DFT results

Sr2IrAuC [P4/mmm], Ba substituting for Sr, 1 in 12
functional: MACE-MPA-0 (machine-learned potential)
ΔE_sub: 0.26 eV